Cd4GeSe6 (Cc, #9), tellurium substituting for selenium (Te_Se) (site 1 of 6), site fraction 1/24 by HISS => calculated largest eigenvalue gap in the neighborhood of the Fermi level 1.974 eV, calculated ε(lowest unoccupied) − ε(highest occupied) 1.974 eV; vs measured: undoped Cd4GeSe6 (Cc): band gap = 1.77 eV (single crystal, direct, photocurrent quantum yield spectra)
HfSHBr, indium substituting for hafnium (In_Hf) in a sheet, site fraction 1/9 by DFT (LDA) => calculated largest eigenvalue gap in the neighborhood of the Fermi level 2.012 eV, calculated ε(lowest unoccupied) − ε(highest occupied) 0.000 eV
wolframite-type TaScO4, platinum substituting for scandium (Pt_Sc), 12.5% Pt doping by DFT-PBEsol (remark: doubtful) => calculated largest eigenvalue gap in the neighborhood of the Fermi level 1.461 eV
PbRhZrLi (F-43m, #216), antimony substituting for lead (Sb_Pb), site fraction 1/8 by DFT-PBEsol => calculated largest eigenvalue gap in the neighborhood of the Fermi level 1.247 eV, calculated ε(lowest unoccupied) − ε(highest occupied) 0.000 eV
chalcopyrite GaCuSe2 by HSE03 => calculated largest eigenvalue gap in the neighborhood of the Fermi level 1.176 eV, calculated ε(lowest unoccupied) − ε(highest occupied) 1.176 eV; vs measured: band gap = 1.72 eV (chalcopyrite)
In2GaP3 (Pmm2), As substituting for P (site 4 of 4), 1 in 12 by DFT-HSE06 => calculated largest eigenvalue gap in the neighborhood of the Fermi level 1.514 eV, calculated ε(lowest unoccupied) − ε(highest occupied) 1.514 eV
ZnCd2SeTe2 (P3m1, #156) by HISS => calculated largest eigenvalue gap in the neighborhood of the Fermi level 1.280 eV, calculated ε(lowest unoccupied) − ε(highest occupied) 1.280 eV
PbCr2Tl2O8 (R-3m, #166), neutral vacant chromium site (Va_Cr), supercell of 26 atoms by DFT-HSE06 => calculated largest eigenvalue gap in the neighborhood of the Fermi level 2.404 eV, calculated ε(lowest unoccupied) − ε(highest occupied) 2.404 eV
BaH2SiP4O14 (P-1, #2) by DFT (LDA) => calculated largest eigenvalue gap in the neighborhood of the Fermi level 5.758 eV, calculated ε(lowest unoccupied) − ε(highest occupied) 5.758 eV
Zn2ScSbO6 (R3, #146), neutral vacant antimony site (Va_Sb), supercell of 40 atoms by DFT-HSE06 => calculated largest eigenvalue gap in the neighborhood of the Fermi level 2.109 eV, calculated ε(lowest unoccupied) − ε(highest occupied) 0.724 eV, cell spin magnetic moment 5 Bohr magnetons, maximum atom-resolved spin moment 0.801 Bohr magnetons
Mg2CuInSe4 (Cm) by HSEsol => calculated largest eigenvalue gap in the neighborhood of the Fermi level 0.932 eV, calculated ε(lowest unoccupied) − ε(highest occupied) 0.932 eV
KNaC2 (Pnma), Rb incorporated on the K sublattice, 1 in 8 by TM => calculated largest eigenvalue gap in the neighborhood of the Fermi level 4.068 eV, calculated ε(lowest unoccupied) − ε(highest occupied) 4.068 eV